Calculated properties

## L12 Pd3Cu, (311) surface, thickness t = 11.5 Å
SOGGA results
remark: doubtful: it includes the strain energy of another functional's geometry
surface energy per unit area: 2.09 J/m²